DFT results

hydroxylated (101) face of α-cristobalite SiO₂ with 4.9 OH nm⁻² present as single silanols, band of the bend of CH bonded to two C and Hf (mixed with the C-C stretch of CH bonded to two C and Hf; the 3rd highest in wavenumber of 6 such; 4 modes per cell) at the reacting site after the step O-H* + HfCp2Cl2 → O-Hf(C5H5)2Cl* + HCl, 1.6 nm² per periodic cell by DFT (PBEsol) (remark: such values missed their lab check in r2SCAN+rVV10; the product may have lower forms) -> harmonic wavenumber (intensity-weighted mean) 1049 cm-1